Calculated properties

ωB97M-V//ωB97X-D3(BJ) gives the homogeneous gas reaction ScBr<sub>3</sub> + H → ScBr<sub>2</sub> + HBr (abstraction by H) (remark: this method missed its lab check on transition metals' reaction enthalpies) a H(products) − H(reactants) at 298 K of 45.3 kJ mol⁻¹, a free enthalpy of reaction Δ<sub>r</sub>G at 100 °C and 1 bar of 32.1 kJ mol⁻¹, a free enthalpy of reaction Δ<sub>r</sub>G at 200 °C and 1 bar of 28.6 kJ mol⁻¹, a free enthalpy of reaction Δ<sub>r</sub>G at 300 °C and 1 bar of 25.3 kJ mol⁻¹ and a free enthalpy of reaction Δ<sub>r</sub>G at 400 °C and 1 bar of 22.2 kJ mol⁻¹.